Computed values

potassium manganese trichloride (KMnCl3) (Pm-3m, no. 221), -3% biaxial strain in the (111) plane / MACE-MPA-0 (machine-learned potential) / volume: 25 Å³/atom
ClI2Li3 (Imm2, no. 44) / DD-r²SCANH / computed band gap: 6.6 eV